Calculated properties

Calculations on the gas-phase dissociative ionization e⁻ + As(vinyl)3 → As(vinyl)2 + C2H3⁺ + 2 e⁻ with PBE0-D3(BJ)//ωB97X-D3(BJ) (remark: not checked against measurements) yield a thermodynamic energy threshold E$_{thr}$ at 0 K of 11.45 eV.

With r²SCAN+rVV10, we obtain for a P4mm BaTiO$_3$(001) ferroelectric capacitor with SrO-terminated SrRuO$_3$(001) top and bottom electrodes in short circuit (thickness 17 cation planes, terminated by TiO$_2$, in-plane biaxial strain -0.6%, SrRuO$_3$ in the cubic perovskite structure strained to match the ferroelectric, abrupt junctions, single-domain state, plane 1 at the interface that P points away from) (remark: not checked against measurements) a Fermi-level density of states of cation layer 7 of 1.4e-06 per eV per cation, a Fermi-level density of states of cation layer 8 of 2.7e-08 per eV per cation, a Fermi-level density of states of cation layer 9 of 6.9e-07 per eV per cation, a Fermi-level density of states of cation layer 10 of 4e-08 per eV per cation, a Fermi-level density of states of cation layer 11 of 7.5e-06 per eV per cation and a Fermi-level density of states of cation layer 12 of 7e-07 per eV per cation.

With DFT (r2SCAN), we obtain for an O atom (bonded to 2 In and 1 Ga; 3.25 Å from the defect) at an O vacancy (charge 0; the missing O was bonded to 1 In and 2 Zn; nearest metals In at 2.0 Å, Zn at 2.2 Å, Zn at 2.6 Å, Ga at 3.1 Å and Ga at 3.3 Å) in low-density non-crystalline InGaZnO$_4$ (mass density 4.75 g/cm³) (remark: not checked against measurements; a learned potential made the glass; includes a lasting rearrangement of the glass; with the core hole its sign may differ) an initial-state contribution to the O 1s binding energy shift from the average over O atoms in the defect-free film of -0.46 eV and an initial-state O 1s core-level shift (CLS) from the same atom's binding energy in the pristine structure of 0.04 eV.

With HSE06 (partly with r²SCAN force constants) + T-matrix and Boltzmann transport, we obtain for Sb$_\text{C}$ in diamond (carbon) (zero net charge, N↑ − N↓ = 1) (remark: the same calculation in r2SCAN missed its lab check; leaves out scattering by the defect's spin or reorientation; rough, as it's largely extrapolated to long waves; rough, as its electronic state depends on the k-points; the force constants are rough) a lattice part of the thermal conductivity at 300 K with 1 × 10²¹ defects per cm³ of 106 W/mK.

With B2GP-PLYP-D3(BJ)//ωB97X-D3(BJ), we obtain for the VO$_2$ + OH dissociation channel of the isolated VO$_2$(OH) molecule (remark: not checked against measurements) a ΔE$_{diss}$(0 K) of 5.04 eV.

With ωB97M-V/SMD//B3LYP-D4 with 12 explicit outer waters plus a DLPNO-CCSD(T) correction found without them, we obtain for the formation of [Ga(H$_2$NSO$_3$)(H$_2$O)$_5$]²⁺ from [Ga(H$_2$O)$_6$]³⁺ and H$_2$NSO$_3$⁻ in aqueous solution with release of H$_2$O (ligand, in any protonation state: sulfamate) (remark: the same calculation in ωB97M-V/SMD missed its lab check; the method's mean absolute error on like measurements is 2.3 log units) a log stability constant (log₁₀ K) at 25 °C of -0.9.

With LC-ωPBE-D3(BJ)/SMD//B3LYP-D4, we obtain for the aqueous cleavage of the Si-C bond of Si(OH)3-CH2Cl (a cluster model of a low-k film, as made or after a plasma) by water (3 additional explicit water molecules, pure water, associative mechanism) (remark: this method missed its lab check) a ΔG‡ at 25 °C (maximum rise in G from the reactants or any prior minimum) of 183.9 kJ/mol and a log₁₀(k$_{TST}$/s⁻¹) per bond (pure H₂O, 25 °C) of -19.4.

Calculations on IrCl(CO)$_3$* + AlH$_3$* → Ir(CO)$_3$* + AlH$_3$Cl* on IrAl(110) (Al/Ir termination) with rev-vdW-DF2 (remark: this method missed its lab check; a bond is so stretched that an adsorbate may be little more than its pieces; the path may rise further; the barrier may be far too high, as the path may not begin at the reactant's lowest pose; only an estimate, as no saddle converged) yield an activation energy relative to the separately adsorbed reactants of 1.07 eV.

With optB88-vdW on rev-vdW-DF2 geometries, we obtain for an ordered monolayer of the phosphonic acid C11H25O3P (R-PO(OH)2 → RPO3H* + ½ H2, R = undecyl) on adsorbate-free Cu(111) surface (molecules packed at 5.21 per nm², 2 to a cell) (remark: not checked against measurements; noisy by about 0.05 eV) a bare-surface work function Φ$_0$ of 5.09 eV.

Calculations on a single Pd adatom on bare NiSi(010), in the setting Pnma, whose b is the shortest axis (including any reaction with the surface) with RPBE (remark: the same calculation in r2SCAN+rVV10 missed its lab check; it reacts with the surface, and a lower structure may well be missing; the thin slab distorts; the surface is metastable, as it has a lower form) yield an adatom adsorption energy vs. free atom, sign chosen so that positive means bound of 4.03 eV.

With r²SCAN+rVV10, we obtain for a freestanding (011)-oriented HfO$_2$ thin film 8 cation layers thick, cut from the ferroelectric orthorhombic Pca2_1 phase (polar axis: c, cell area: 37 Å², adsorbed H$_2$O: 3 per face, H⁺ moved from positive to negative face: 1) (remark: not checked against measurements; some molecules are loosely bound and turn easily; sensitive to the arrangement of H; the k-mesh can miss a band edge) an electron affinity of the P+ face measured from the bulk E$_C$ of 1.54 eV and a depth of the bulk conduction band minimum below the vacuum level of the negative polar face of 1.62 eV.

With LC-ωPBE-D3(BJ)/SMD//B3LYP-D4, we obtain for the aqueous cleavage of the W-O bond of WO2(OH)-OWO2OH (a cluster model of WO3) by H2PO4⁻ (3 further explicit waters, etchant at 1 mol/L, a path on which the metal first binds the new group) (remark: this method missed its lab check; the change with temperature is unreliable; the metal has fewer neighbors than in many solids, so may react far more easily than its film; the metal may hold too few waters; ωB97M-V's barriers on metals are below measured ones; forms with a further bridge, which can be much lower, were left out) a per-bond log10 TST rate (rate in s⁻¹) for 1 M etchant at T = 80 °C of 6.4 and a per-bond log10 TST rate (rate in s⁻¹) for 1 M etchant at T = 160 °C of 7.7.